Simulation summary

HSE06 run on Si3N4 on polar-face GaN, N atom (bonded to 1 H at 1.03 Å, 2 Si at 1.83 to 1.88 Å and 1 Ga at 1.99 Å; 3.0 Å from the defect's centre; 1.0 Å into the amorphous Si3N4 from the interface at the Ga face (0001) of GaN) at an N vacancy (charge -1; 3.7 Å into the amorphous Si3N4 from the interface at the Ga face (0001) of GaN) in a stack (remark: one small model of the interface; includes a wider rearrangement of the stack; atoms move off their sites) finished: intrinsic-atomic-orbital (IAO) charge of N (ground state) = -0.89 e
HSE06 run on amorphous SiO2 on amorphous InGaZnO4 (model 2), added N atom (bonded to 1 H at 1.02 Å, 2 Zn at 1.91 to 1.93 Å and 1 In at 2.12 Å; 1.1 Å into the amorphous InGaZnO4 from the interface) at N on O's site with added H (charge 0; 0.6 Å into the amorphous InGaZnO4 from the interface) in a stack (remark: one small model of the interface) finished: intrinsic-atomic-orbital (IAO) charge of N (ground state) = -1.26 e
HSE06 run on model 2 of the SiO2/Si3N4 interface, N atom (bonded to 2 Si at 1.68 to 1.69 Å with an angle of 138°; 0.0 Å from the defect's centre; 5.1 Å into the amorphous Si3N4 from the interface) at an N dangling bond (backed by two Si) (charge 0; spin moment 1 μB; 5.1 Å into the amorphous Si3N4 from the interface) in a stack (remark: one small model of the interface) finished: intrinsic-atomic-orbital (IAO) charge of N (ground state) = -0.84 e
HSE06 run on Si4O5N2/Si(001), N atom (bonded to 3 Si at 1.73 to 1.77 Å; 4.1 Å into the amorphous Si4O5N2 from the interface) in a stack (remark: one small model of the interface) finished: intrinsic-atomic-orbital (IAO) charge of N (ground state) = -1.14 e
HSE06 run on Si3N4 on the polar faces of Al0.25Ga0.75N, N atom (bonded to 3 Si at 1.71 to 1.80 Å; 0.0 Å from the defect's centre; 3.2 Å into the amorphous Si3N4 from the interface at the metal face (0001) of Al0.25Ga0.75N) at an N dangling bond (backed by two Si) (charge -1; 3.2 Å into the amorphous Si3N4 from the interface at the metal face (0001) of Al0.25Ga0.75N) in a stack (remark: one small model of the interface; the defect has rebonded away from its first site) finished: intrinsic-atomic-orbital (IAO) charge of N (ground state) = -1.14 e
HSE06 run on Al2O3/GaN(0001), N atom (bonded to 1 H at 1.01 Å and 3 Ga at 1.96 to 1.97 Å; bonded to the added H; 1.3 Å into the GaN from the interface at the N face (000-1) of GaN) at interstitial H (charge +1; 2.3 Å into the GaN from the interface at the N face (000-1) of GaN) in a stack (remark: one small model of the interface; the glass has partly ordered) finished: intrinsic-atomic-orbital (IAO) charge of N (ground state) = -0.81 e
HSE06 run on Si3N4/Si(111), N atom (bonded to 3 Si at 1.62 to 1.75 Å; 5.5 Å into the amorphous Si3N4 from the interface) in a stack (remark: one small model of the interface) finished: intrinsic-atomic-orbital (IAO) charge of N (ground state) = -1.12 e